Simulation summary

- wurtzite GaN in P63mc, Ge on Ga's site next to O on N's site, in its lowest form at each charge: HSE (remark: not checked against measurements) ΔE_f (q = 0) at a hydrostatic volume change ΔV/V_0 = -1.5% 82 meV, ΔE_f (q = 0) at a hydrostatic volume change ΔV/V_0 = +1.5% -84 meV, change in defect formation energy at -2% biaxial strain in the (001) plane for charge state 0 203 meV, change in defect formation energy at +2% biaxial strain in the (001) plane for charge state 0 -278 meV, E_form(ε = -1%) − E_form(ε = 0), uniaxial σ ∥ [100], q = 0, lowest-energy orientation -20 meV, E_form(ε = +1%) − E_form(ε = 0), uniaxial σ ∥ [100], q = 0, lowest-energy orientation -77 meV